Calculated properties

At the PBEsol level, ZrSi5C3Ge3 [P3m1] shows a formation energy per atom of 0.15 eV per atom.